DFT results

| compound | symmetry | functional | result |
|---|---|---|---|
| V2RhIr | P4/mmm | r2SCAN | DOS at EF with SOC 0.83 per eV per atom; spin-orbit-corrected cohesive energy E_coh 5.72 eV atom⁻¹ |
| Am5As2O10Cl | C2/m | r2SCAN | me* along b 10 m_e; electron effective mass along [100] 33 m_e |
| CaRhIrP₂ | P3₂21, trigonal | r2SCAN | ΔE_hull 0.0 meV/atom; E_coh 5.36 eV atom⁻¹; density 7.44 g/cm³; E_form (SOC) -1.065 eV atom⁻¹ |
| La₃IrIn₃Sn₂ | P6̄2m, hexagonal | r2SCAN | reflectance at 450 nm 52 %; reflectance at 550 nm 50 %; reflectance at 633 nm 49 %; reflectance at 650 nm 50 % |
| La₃CuSe₆ | P2₁/m, monoclinic | r2SCAN+rVV10 | b-axis hole mass mh,b 0.41 m_e; mh at 4° to the (001) plane normal 2.1 m_e; mh* (4° from a) 12 m_e |
| CaPd₈ | I4/mmm, tetragonal | r2SCAN | colour parameter L* 83; CIELAB a* -1; CIELAB b* 6; C*ab 6 |
| LaY₃Se₄ | Pm3̄m, cubic | r2SCAN+rVV10 | density of states at the Fermi energy 0.54 per eV per atom |
| V₄Mn₃Ni | Pmmm, orthorhombic | r2SCAN | magnetic moment 0.15 μB/atom |